DFT results

Within PBE0-D3(BJ)/SMD//B3LYP-D4 with no outer waters, the aqueous conversion of [Mn(C2H3O2)2(H2O)3] (distorted octahedral, sextet, ligand bound by 3 carboxyl O) to [Mn(C2H3O2)2(H2O)4] (octahedral, sextet, ligand bound by 2 carboxyl O) (balanced by liquid water; ligand, in any protonation state: acetate) (remark: not checked against measurements) is found to have a standard Gibbs energy change (ΔG°, 25 °C) of 4.8 kJ mol⁻¹.